TiMoTaC3 [P3m1] by LDA → computed band gap 0.00 eV
F5 In1 Mg1 [Immm, #71] by GGA-PBEsol → density 4.037 g/cm³, lattice constant a 3.680 Å, lattice constant b 6.550 Å, lattice constant c 7.989 Å